Within r2SCAN meta-GGA, F on O's site next to N on O's site in alpha-Al2O3 (space group R-3c) (charge 0, C1 symmetry, local vibrational mode: the only one) (remark: its lab check passed, but had no case like this) is found to have a harmonic ¹⁴N → ¹⁵N isotope shift for the defect N atom of -22.4 cm-1.
Within r2SCAN meta-GGA, the Pt–B complex (Pt_Si–B_Si) in elemental silicon (charge -1, Cs symmetry, local vibrational mode: the 3rd highest of 3) (remark: less sure, as it changed much in a smaller cell) is found to have a change in harmonic wavenumber when the defect's boron-11 atom is replaced by boron-10 of 21.8 cm-1.
The O–C complex (Oᵢ–Cᵢ) in 4H-carborundum (space group P6₃mc, No. 186) (4H polytype, charge +1, Cs symmetry, local vibrational mode: the highest of 4, mainly a stretch of C-C) was studied in r2SCAN meta-GGA, where its ¹²C→¹³C isotope shift of the harmonic frequency for the defect's C atom equals -39.3 cm-1, its harmonic ¹⁶O → ¹⁸O isotope shift for the defect O atom equals -1.5 cm-1 and its Δω_harm (¹²C→¹³C, one C at 1.43 Å from defect C) equals -12.6 cm-1.
Within r2SCAN meta-GGA, the Si–B complex (Si_N–B_Si) in beta-trisilicon tetranitride (space group P6₃/m, No. 176) (charge +2, C1 symmetry, local vibrational mode: the highest of 2, mainly a stretch of N-B) is found to have a change in harmonic wavenumber when the defect's boron-11 atom is replaced by boron-10 of 35.5 cm-1 and a harmonic ¹⁴N → ¹⁵N isotope shift for an N atom 1.44 Å from the defect B atom of -11.5 cm-1.